Calculated properties

Crystal & Space group & Method & Result \\
\hline
LiAcMgPt2 & I-4m2 & DFT (r2SCAN) & electric field gradient (EFG) V$_{zz}$ at lithium nuclei 0.01 ×10²¹ V/m²; electric field gradient (EFG) V$_{zz}$ at actinium nuclei 17.4 ×10²¹ V/m²; actinium electric field gradient (EFG) asymmetry parameter 0.00; electric field gradient (EFG) V$_{zz}$ at magnesium nuclei -0.23 ×10²¹ V/m²; magnesium electric field gradient (EFG) asymmetry parameter 0.00; magnitude of the Mg quadrupole coupling constant 1.08 MHz \\
Mg2RhIrSn4 & Amm2 & DFT (r2SCAN) & maximum ρλ over the transport axes 26.8 ×10⁻¹⁶ Ω m² \\
YNi$_4$Sn$_6$ & I$\bar{4}$2m & DFT (r2SCAN) & ε″ (interband, 0.5 eV) 117; ε″ (interband, 0.75 eV) 51; ε″ (interband, 1 eV) 25; ε″ (interband, 1.25 eV) 20; ε″ (interband, 1.5 eV) 15; ε″ (interband, 2 eV) 23 \\
NiGaCr$_4$Se$_8$ & F$\bar{4}$3m & DFT (r2SCAN) & occupation n_3d per Ni atom 8.7; DOS-weighted average of E − E$_{VBM}$ over occupied Ni 3d states -1.62 eV; occupation n_4s per Ga atom 1.1; DOS-weighted average of E − E$_{VBM}$ over occupied Ga 4s states -8.11 eV; occupation n_4p per Ga atom 1.7; occupation n_3d per Cr atom 4.7 \\
PtGeS$_3$ & C2/m & r2SCAN+rVV10 & average Bader volume per Pt atom 20.7 Å3; average Bader volume per Ge atom 12.8 Å3; average Bader volume per S atom 24.8 Å3 \\
Re$_3$Tc & P6$_3$/mmc & DFT (r2SCAN) & magnitude of the Tc quadrupole coupling constant 7.50 MHz; Tc NQR frequency ν$_{NQR}$ (highest line) 1.25 MHz \\
C$_{12}$H$_{40}$As$_2$Mn$_3$N$_8$S$_8$ & P$\bar{1}$ & r2SCAN+rVV10 & largest on-site spin moment (sphere-integrated) 4.16 μ_B \\
Sc$_8$Ga$_2$Al & Immm & DFT (r2SCAN) & average Sc Bader charge 1.01 e; average Ga Bader charge -2.69 e; average Al Bader charge -2.67 e \\